First-principles data

Crystal; Space group; Case; Method; Remark; Result
monoclinic ZrO2; P21/c; Nb on Zr's site next to Sc on Zr's site, charge 0; r2SCAN; -; "net Bader charge of one oxygen atom located 2.9 Å from the center of the defect, for the higher-valued of 2 kinds of site there -1.29 e; Bader charge on a single O atom at 3.0 Å from the defect centre -1.33 e; Bader charge on a single Zr atom at 3.2 Å from the defect centre 2.66 e; Bader charge on a single O atom at 3.2 Å from the defect centre -1.31 e; Bader charge on a single O atom at 3.6 Å from the defect centre -1.31 e; Bader charge on a single O atom at 3.8 Å from the defect centre -1.35 e"
(-111)-oriented monoclinic HfO2 after surface hydroxylation (2.3 × 10¹⁴ terminal and 2.3 × 10¹⁴ bridging OH groups/cm²); -; "surface O atom (bonded to Hf, and to Ga of the adsorbate; 0.1 Å above the adsorbate-free surface's top heavy atom) beside the adsorbed product of the step O-H* + O-Ga(OH)2* → (O)2Ga(OH)* + H2O (earlier: GaMe3 binds at O-H and loses Me as CH4, then H2O replaces the grafted group's Me with OH, releasing CH4 (twice)), areal coverage of 0.76 per square nanometer"; r2SCAN on r2SCAN+rVV10 geometries; the product may have lower forms; "Bader charge on O in the ground state -1.20 e; atoms-in-molecules (AIM) charge on O with the core vacancy present and its charge counted -0.72 e"
bixbyite yttrium sesquioxide; -; Ca_Y center, defect charge -1, at the Y position coordinated by 6 oxygen atoms at 2.28 Å; r2SCAN; -; "mean Bader charge on 6 O atoms at 2.4 Å from the defect centre -1.46 e; mean Bader charge on 6 Y atoms at 3.5 Å from the defect centre 2.19 e; mean Bader charge on 3 Y atoms at 4.0 Å from the defect centre 2.19 e"
hydroxylated (111)-oriented MgO slab with 13.1 bridged OH groups per nm²; -; "surface O atom (bonded to 2 H and 3 Mg; donating an H bond to Br, donating 2 H bonds to O; 0.2 Å above the adsorbate-free surface's top heavy atom) beside reacted HBr (split into Br (with no bond to the surface) and H (on O)), areal coverage of 1.09 per square nanometer"; r2SCAN on r2SCAN+rVV10 geometries; other products may be lower; "Bader charge on O in the ground state -1.45 e; atoms-in-molecules (AIM) charge on O with the core vacancy present and its charge counted -0.92 e"
uncovered (111) face of aluminum; -; "O atom (in C4O4W; bonded to C; one of 4 alike) of the adsorbed product of the step W(CO)5* → W(CO)4* + CO* (earlier: W(CO)6 dissociates at its bond to CO), areal coverage of 0.91 per square nanometer"; r2SCAN on r2SCAN+rVV10 geometries; "the product may have lower forms; a charge-transfer final state, so the main line may lie higher"; "atoms-in-molecules (AIM) charge on O with the core vacancy present and its charge counted -0.73 e; change in adsorbate Bader electron population from the ground state to the core-hole state (overestimates electron transfer) 0.96"
bare (0001)-oriented slab of hexagonal La2O3; -; O atom (bonded to C, and to 2 La of the surface) of intact adsorbed HCOOH, areal coverage of 0.83 per square nanometer; r2SCAN on r2SCAN+rVV10 geometries; "at best metastable, as a reacted form is lower; a bond of the surface opens"; Bader charge on O in the ground state -1.31 e
wurtzite beryllium monoxide; #186; B_Be–Li_Be center, defect charge of 0; r2SCAN; -; "mean Bader charge on 2 O atoms at 3.0 Å from the defect centre -1.71 e; Bader charge on a single Be atom at 3.0 Å from the defect centre 1.72 e; mean Bader charge on 3 Be atoms at 3.6 Å from the defect centre 1.72 e; Bader charge on a single Be atom at 4.0 Å from the defect centre 1.72 e"
β-gallium sesquioxide; #12; Ge_Ga–Zn_Ga center, charge 0, on the Ga site with 4 O at 1.84 to 1.87 Å, atom: O with 1 Ge at 1.74 Å, 1 Ga at 1.94 Å and 1 Zn at 1.97 Å, 1.7 Å from the defect; r2SCAN; -; "ground-state Bader charge of O -1.29 e; defect-induced change in the Bader charge on oxygen 0.01 e"
argutite (germanium(IV) oxide); -; F_O–Ga_Ge center, defect charge of 0; r2SCAN; -; "mean Bader charge on 2 O atoms at 3.5 Å from the defect centre -1.28 e; Bader charge on a single O atom at 3.6 Å from the defect centre -1.28 e; Bader charge on a single Ge atom at 3.6 Å from the defect centre 2.59 e; Bader charge on a single O atom at 4.6 Å from the defect centre -1.30 e"
HfZrO4 (hafnium zirconate); #7; Al_Hf–W_Hf center, ferroelectric orthorhombic phase with alternating (001) planes of Hf and Zr, q = +1; r2SCAN; -; "mean Bader charge on 2 O atoms at 2.9 Å from the defect centre -1.25 e; Bader charge on a single O atom at 3.2 Å from the defect centre -1.41 e; Bader charge on a single O atom at 3.3 Å from the defect centre -1.28 e; Bader charge on a single O atom at 3.5 Å from the defect centre -1.30 e; Bader charge on a single O atom at 3.6 Å from the defect centre -1.15 e; mean Bader charge on 2 O atoms at 3.7 Å from the defect centre -1.36 e"
clean, distorted cubic TaN(100) surface; -; O atom (bonded to C and Si) of intact adsorbed Si(OEt)4, areal coverage of 0.65 per square nanometer; r2SCAN on r2SCAN+rVV10 geometries; "the thin slab distorts; the surface is metastable, as it has a lower form; the hole is probably overscreened in this small cell"; "atoms-in-molecules (AIM) charge on O with the core vacancy present and its charge counted -0.81 e; change in adsorbate Bader electron population from the ground state to the core-hole state (overestimates electron transfer) 0.53"
Ge(100)-(2×1), with one OH and one H on each dimer, and every OH on the same side of the row; -; "surface O atom (bonded to H and Ge, and to In of the adsorbate; 1.1 Å below the adsorbate-free surface's top heavy atom) beside reacted InMe3 (split into C2H6In (on O) and CH3 (on Ge)), coverage 0.78 per nm²"; r2SCAN on r2SCAN+rVV10 geometries; other products may be lower; "Bader charge on O in the ground state -1.29 e; atoms-in-molecules (AIM) charge on O with the core vacancy present and its charge counted -0.84 e"
(0001) surface of ruthenium with every fcc hollow occupied by one hydrogen atom; -; "O atom (in a molecule with no bond to the surface; bonded to C and Hf; O-C 1.39 Å, O-Hf 1.90 Å) of intact adsorbed Hf(OMe)4, areal coverage of 0.99 per square nanometer"; r2SCAN on r2SCAN+rVV10 geometries; the hole is probably overscreened in this small cell; "atoms-in-molecules (AIM) charge on O with the core vacancy present and its charge counted -0.70 e; change in adsorbate Bader electron population from the ground state to the core-hole state (overestimates electron transfer) 0.40"
amorphous InGaZnO4 with 6.9 OH per nm²; -; "surface O atom (bonded to Ga, and to Zr of the adsorbate; 0.4 Å below the adsorbate-free surface's top heavy atom) beside the adsorbed product of the step O-H* + O-Zr(NEtMe)3* → (O)2Zr(NEtMe)2* + HNEtMe (earlier: Zr(NEtMe)4 binds at O-H and loses NEtMe as HNEtMe), coverage 0.86 per nm²"; r2SCAN on r2SCAN+rVV10 geometries; "one small patch, and a learned potential made the glass; the surface is metastable, as it has a lower form; the product may have lower forms"; "Bader charge on O in the ground state -1.27 e; atoms-in-molecules (AIM) charge on O with the core vacancy present and its charge counted -0.76 e"
quartz (silicon(IV) oxide); #154; Ge_Si–Li_i center, defect charge of +1; r2SCAN; -; "Bader charge on a single O atom at 3.0 Å from the defect centre -1.64 e; Bader charge on a single O atom at 3.1 Å from the defect centre -1.45 e; Bader charge on a single O atom at 3.2 Å from the defect centre -1.63 e; Bader charge on a single Si atom at 3.4 Å from the defect centre 3.25 e; Bader charge on a single O atom at 3.4 Å from the defect centre -1.63 e; Bader charge on a single Si atom at 3.6 Å from the defect centre 3.25 e"
ZnO(0001) (wurtzite, hydroxylated, 5.6 bridging OH/nm²); -; "surface O atom (bonded to Zn, and to C of the adsorbate; accepting an H bond from O; 0.6 Å above the adsorbate-free surface's top heavy atom) beside intact adsorbed acetylacetone (enol), areal coverage of 0.92 per square nanometer"; r2SCAN on r2SCAN+rVV10 geometries; "the slab has an unscreened polarization field; at best metastable, as a reacted form is lower; a bond of the surface opens"; "Bader charge on O in the ground state -1.26 e; atoms-in-molecules (AIM) charge on O with the core vacancy present and its charge counted -0.74 e"